Computed values

amorphous In-Zn oxide (In:Zn = 2:1), In atom (neighbours O at 2.01, 2.07, 2.12, 2.17 and 2.40 Å; nearest metal In at 2.93 Å; 2.29 Å from the defect) at an O vacancy (charge +2; the missing O was bonded to 3 In; nearest metals In at 2.3 Å, In at 2.3 Å, In at 2.4 Å, Zn at 3.1 Å and In at 3.6 Å) by r2SCAN ΔSCF (remark: not checked against measurements; a learned potential made the glass; without the cell's charged background, about 0.2 eV higher per unit of positive charge) => core-level In 3d binding-energy shift (relative to its element's mean in the defect-free film) 0.08 eV